DFT results

r2SCAN+rVV10 gives initially bare W(100), after adsorbing 1.3 F per nm² (0.80 nm² cell) (remark: from a provisional projection; r2SCAN+rVV10's magnetism here may be an artefact) an average back-bond ICOHP to W before surface modification (bonds that stay intact, surface W that receives 1 added F) of -2.53 eV and a final-state average ICOHP of the unbroken back bonds to W of surface W atoms having 1 added F neighbors of -2.34 eV.